Cs2KInCl4 (cesium potassium indium chloride) (space group #10) by DFT (PBEsol) -> arithmetic mean of the Voigt and Reuss shear moduli 7.21 GPa, Young's modulus (Voigt–Reuss–Hill average) 19.03 GPa, maximum zone-centre vibrational frequency of the computational cell 144.5 1/cm, νH 0.319, polycrystalline P-wave velocity 2.874 km/s, polycrystalline shear wave velocity 1.482 km/s
Ca2BeSbBi (space group #36) by PET-OMAD-S+D3(BJ) (machine-learned potential) -> arithmetic mean of the Voigt and Reuss shear moduli 30.14 GPa, Young's modulus (Voigt–Reuss–Hill average) 74.34 GPa, νH 0.233, polycrystalline P-wave velocity 3.929 km/s, polycrystalline shear wave velocity 2.318 km/s, Debye temperature from elastic constants 262.0 K
CsKPb2O3 (cesium potassium lead oxide) (space group #5) by MACE-MPA-0 (machine-learned potential) -> arithmetic mean of the Voigt and Reuss shear moduli 10.14 GPa, Young's modulus (Voigt–Reuss–Hill average) 25.50 GPa, maximum zone-centre vibrational frequency of the computational cell 555.3 1/cm, excess enthalpy over a mechanical mixture of I213 K2Pb2O3 and I213 Cs2Pb2O3 7.623 meV/atom, νH 0.258, polycrystalline P-wave velocity 2.326 km/s
wolframite-type GaNbO4 by SevenNet-l3i5 (machine-learned potential) -> arithmetic mean of the Voigt and Reuss shear moduli 62.09 GPa, Young's modulus (Voigt–Reuss–Hill average) 167.5 GPa, νH 0.349, polycrystalline P-wave velocity 6.879 km/s, polycrystalline shear wave velocity 3.314 km/s, Debye temperature from elastic constants 497.3 K
KNa2P (potassium sodium phosphide) (space group #225) by PET-OMat-S (machine-learned potential) -> arithmetic mean of the Voigt and Reuss shear moduli 11.64 GPa, Young's modulus (Voigt–Reuss–Hill average) 29.68 GPa, elastic stiffness constant C11 36.15 GPa, elastic stiffness constant C12 14.86 GPa, elastic stiffness constant C44 12.36 GPa, νH 0.275
InAl2PAs2 (space group #156) by DFT (PBEsol) -> arithmetic mean of the Voigt and Reuss shear moduli 35.65 GPa, Young's modulus (Voigt–Reuss–Hill average) 91.40 GPa, elastic stiffness constant C11 123.6 GPa, elastic stiffness constant C12 45.60 GPa, elastic stiffness constant C13 38.51 GPa
ZrNbV4 (space group F-43m) by PET-OMAD-S (machine-learned potential) -> arithmetic mean of the Voigt and Reuss shear moduli 11.09 GPa, Young's modulus (Voigt–Reuss–Hill average) 32.44 GPa, elastic stiffness constant C11 163.6 GPa, elastic stiffness constant C12 138.6 GPa, elastic stiffness constant C44 10.25 GPa, νH 0.463
Co4Hf3V (space group Im-3m) by PET-OMat-S (machine-learned potential) -> arithmetic mean of the Voigt and Reuss shear moduli 61.34 GPa, Young's modulus (Voigt–Reuss–Hill average) 161.7 GPa, maximum zone-centre vibrational frequency of the computational cell 187.8 1/cm, excess enthalpy over a mechanical mixture of Pm-3m CoV and Pm-3m CoHf 49.54 meV/atom, νH 0.318, polycrystalline P-wave velocity 4.486 km/s
BaPtH2 (barium platinum hydride) (space group #166) by PET-MAD-S 1.6 (machine-learned potential) -> arithmetic mean of the Voigt and Reuss shear moduli 15.49 GPa, Young's modulus (Voigt–Reuss–Hill average) 40.61 GPa, elastic stiffness constant C11 74.79 GPa, elastic stiffness constant C12 31.71 GPa, elastic stiffness constant C13 24.59 GPa, elastic stiffness constant C33 36.41 GPa
Cs2GaScO4 (cesium gallium scandium oxide) (space group #10) by MACE-MPA-0 (machine-learned potential) -> arithmetic mean of the Voigt and Reuss shear moduli 32.92 GPa, Young's modulus (Voigt–Reuss–Hill average) 88.38 GPa, νH 0.342, polycrystalline P-wave velocity 4.887 km/s, polycrystalline shear wave velocity 2.392 km/s, Debye temperature from elastic constants 317.2 K
SnSb4Te7 (space group #164) by rVV10 -> arithmetic mean of the Voigt and Reuss shear moduli 22.26 GPa, Young's modulus (Voigt–Reuss–Hill average) 55.55 GPa, elastic stiffness constant C11 72.92 GPa, elastic stiffness constant C12 18.61 GPa, elastic stiffness constant C13 25.90 GPa, elastic stiffness constant C33 47.65 GPa
SrPt6B2 (strontium platinum boride) (space group #191) by SevenNet-0 (machine-learned potential) -> arithmetic mean of the Voigt and Reuss shear moduli 31.65 GPa, Young's modulus (Voigt–Reuss–Hill average) 88.81 GPa, elastic stiffness constant C11 206.2 GPa, elastic stiffness constant C12 123.4 GPa, elastic stiffness constant C13 105.5 GPa, elastic stiffness constant C33 302.1 GPa
Li2YScSe2S2 (space group #10) by PET-OMat-S (machine-learned potential) -> arithmetic mean of the Voigt and Reuss shear moduli 28.11 GPa, Young's modulus (Voigt–Reuss–Hill average) 70.07 GPa, maximum zone-centre vibrational frequency of the computational cell 319.9 1/cm, excess enthalpy over a mechanical mixture of P2/m Li2YScSe4 and P2/m Li2YScS4 2.910 meV/atom, νH 0.246, polycrystalline P-wave velocity 4.743 km/s
Zr4CN (space group #65) by PET-OMAD-S (machine-learned potential) -> arithmetic mean of the Voigt and Reuss shear moduli 72.31 GPa, Young's modulus (Voigt–Reuss–Hill average) 188.7 GPa, νH 0.305, polycrystalline P-wave velocity 6.193 km/s, polycrystalline shear wave velocity 3.281 km/s, Debye temperature from elastic constants 432.3 K
CsGaF4 (space group P4/mmm) by PET-MAD-S 1.6 (machine-learned potential) -> arithmetic mean of the Voigt and Reuss shear moduli 32.01 GPa, Young's modulus (Voigt–Reuss–Hill average) 80.80 GPa, elastic stiffness constant C11 144.2 GPa, elastic stiffness constant C12 27.42 GPa, elastic stiffness constant C13 27.13 GPa, elastic stiffness constant C33 77.98 GPa
Nb-Ta compound Nb7Ta (space group #139) by PET-MAD-S 1.6 (machine-learned potential) -> arithmetic mean of the Voigt and Reuss shear moduli 13.41 GPa, Young's modulus (Voigt–Reuss–Hill average) 38.62 GPa, elastic stiffness constant C11 124.9 GPa, elastic stiffness constant C12 106.5 GPa, elastic stiffness constant C13 93.53 GPa, elastic stiffness constant C33 139.4 GPa